monoclinic TiSn2Pt2Se10 (C2/m)
functional: DFT-LDA
density of states within about 0.4 eV of the Fermi energy: 0.234 states/eV per atom

orthorhombic LaScNb2Si2 (Ima2)
functional: r²SCAN
density of states within about 0.4 eV of the Fermi energy: 0.679 states/eV per atom